Task: estimate the r2SCAN result for AgCoCu4 in P4mm.
Answer: a 2.603 Å and lattice constant c 10.98 Å

Q: What does PBEsol give for As substituting for O (3-fold site) in SrCuO2 in Cmcm (1 in 16)?
A: The density of states N(E) averaged over approximately EF ± 0.4 eV is 0.241 states/eV per atom.

Task: estimate the MACE-MPA-0 (machine-learned potential) result for aluminum-site magnesium in AlIn2Sb3 in P1 (1 in 6).
Answer: substitution energy E_sub -0.70 eV

Q: What does HSE06 give for the (101) surface of ZrW4Mo5 in P4/mmm (9.3 Å film) (remark: doubtful: it includes the strain energy of another functional's geometry)?
A: The E_surf is 3.62 J/m².